Simulation summary

LiSr6Ca4Cr6O26 (P-3), (01-12) surface
functional: DFT (r2SCAN)
surface energy γ: 0.67 J/m2